Calculated properties

ordered YAs0.5Sb0.5 in No. 194 | PET-MAD-S 1.6 (machine-learned potential) | elastic constant C44 55.40 GPa | Poisson's ratio (Hill average) 0.219 | longitudinal speed of sound in a polycrystal 4.694 km/s | transverse speed of sound in a polycrystal 2.814 km/s | elastic Debye temperature 306.8 K
HfFe2Ge in No. 225 | r²SCAN | elastic constant C44 121.5 GPa | Poisson's ratio (Hill average) 0.257 | longitudinal speed of sound in a polycrystal 5.746 km/s | transverse speed of sound in a polycrystal 3.288 km/s | elastic Debye temperature 461.9 K
Rh4Pd3PtO8 in No. 166 | MACE-MPA-0 (machine-learned potential) | elastic constant C44 39.46 GPa | highest zone-centre vibration of the computed cell 531.3 cm⁻¹ | energy of mixing from RhPdO2 and RhPtO2 in the R-3m structure 15.89 meV/atom | Poisson's ratio (Hill average) 0.359 | longitudinal speed of sound in a polycrystal 4.582 km/s | transverse speed of sound in a polycrystal 2.146 km/s
BaZnO2 in P3121 | PET-OMat-S+D3(BJ) (machine-learned potential) | elastic constant C44 34.86 GPa | Poisson's ratio (Hill average) 0.349 | longitudinal speed of sound in a polycrystal 4.721 km/s | transverse speed of sound in a polycrystal 2.273 km/s | elastic Debye temperature 294.8 K
BaRh3Ge2 in No. 191 | HSEsol | elastic constant C44 85.69 GPa | Poisson's ratio (Hill average) 0.270 | longitudinal speed of sound in a polycrystal 5.300 km/s | transverse speed of sound in a polycrystal 2.977 km/s | elastic Debye temperature 379.1 K
Y2CoZn in No. 123 | MACE-MPA-0 (machine-learned potential) | elastic constant C44 33.34 GPa | Poisson's ratio (Hill average) 0.291 | longitudinal speed of sound in a polycrystal 4.450 km/s | transverse speed of sound in a polycrystal 2.415 km/s | elastic Debye temperature 291.1 K
Zn12In in No. 139 | PET-OMat-S (machine-learned potential) (remark: doubtful: it relaxed to a cell whose proportions differ from the given one's by over 8%) | elastic constant C44 12.63 GPa | Poisson's ratio (Hill average) 0.417
Pd5Ni in P4/mmm | EAM (force field) | elastic constant C44 72.95 GPa | Poisson's ratio (Hill average) 0.375 | longitudinal speed of sound in a polycrystal 4.636 km/s | transverse speed of sound in a polycrystal 2.072 km/s | elastic Debye temperature 287.3 K
W2TiSiC4 in No. 156 | PET-MAD-S 1.6 (machine-learned potential) | elastic constant C44 64.19 GPa | Poisson's ratio (Hill average) 0.343 | longitudinal speed of sound in a polycrystal 5.984 km/s | transverse speed of sound in a polycrystal 2.929 km/s | elastic Debye temperature 425.7 K
VMn2As in No. 225 | GGA-PBEsol | elastic constant C44 96.51 GPa | Poisson's ratio (Hill average) 0.323 | longitudinal speed of sound in a polycrystal 6.834 km/s | transverse speed of sound in a polycrystal 3.491 km/s | elastic Debye temperature 518.9 K
Ta4FePt in No. 124 | PET-OMat-S (machine-learned potential) | elastic constant C44 78.15 GPa | Poisson's ratio (Hill average) 0.347 | longitudinal speed of sound in a polycrystal 4.436 km/s | transverse speed of sound in a polycrystal 2.147 km/s | elastic Debye temperature 280.6 K
W4Ir5Zn in No. 123 | MACE-MPA-0 (machine-learned potential) | elastic constant C44 181.1 GPa | Poisson's ratio (Hill average) 0.259 | longitudinal speed of sound in a polycrystal 5.282 km/s | transverse speed of sound in a polycrystal 3.014 km/s | elastic Debye temperature 404.8 K